Calculated properties

DFT (r2SCAN) run on L11 PtCu (R-3m) finished: total magnetic moment per atom = 0.00 μB/atom
DFT-PBEsol run on (001)-oriented alpha-diplatinum silicide surface finished: surface formation energy = 1.66 J/m2
r2SCAN+rVV10 run on Cu16Mg8Sn7MoTe32 (I-42m) (remark: the magnetic order is undecided) finished: maximum local magnetic moment = 1.54 μB, magnetisation μ0M = 0.01 T, E(lowest non-FM order) − E(FM) = 0.0 meV per magnetic atom
DFT (r2SCAN) run on Cu8Si (I4/mmm), interstitial Cl finished: volume change on inserting one Cl atom = 28.5 Å3, M_tot(host cell + one Cl atom) − M_tot(host cell) = 0.00 μB
r2SCAN+rVV10 run on Ba2Pd12Bi7 (P-3) finished: shear modulus = 18 GPa, Young's modulus = 50 GPa
DFT (r2SCAN) run on La2Ni9Al (Cmmm) finished: formation energy E_f of the most favorable swap defect between two different elements = 0.05 eV
r2SCAN+rVV10 run on Ga3O3N (R-3m) finished: theoretical density = 6.29 g/cm^3, energy relative to competing phases = 40 meV per atom, cohesive energy Ec = 4.87 eV per atom
r2SCAN, against HSE06's band edges run on Ca2LaAgF8 (I4/mmm), Sr incorporated on the La sublattice finished: acceptor CTL w.r.t. VBM = 2.22 eV, distance of the deepest charge transition level from the closer band edge = 2.22 eV, defect PL peak position = 1.65 eV, classical energy barrier to non-radiative capture at the defect = 0.40 eV
r2SCAN+rVV10 run on Ba2In5P5 (Pnma), (102) surface finished: valence band maximum below the vacuum level = 3.61 eV
hybrid DFT (HSE06) run on LaRhTeO6 (P-31c) finished: calculated Eg^dir = 4.21 eV, calculated electronic band gap Eg with SOC included = 4.14 eV, theoretical density = 6.32 g/cm^3, energy relative to competing phases = -57 meV per atom
DFT (r2SCAN) run on (001)-oriented Hf2TiSi2 surface (P4/mbm) (remark: on the Hf side of (001), nearest to Hf) finished: r2SCAN E_act for H2O_ads dissociation = 0.18 eV, H2O dissociation TS energy (r2SCAN) = -0.907 eV
G₀W₀@r2SCAN run on sinoite (disilicon dinitride oxide), start: r²SCAN finished: smallest direct quasiparticle gap from G0W0 on top of r2SCAN = 7.60 eV, G₀W₀/r²SCAN gap difference Eg(direct) − Eg(fundamental) = 0.00 eV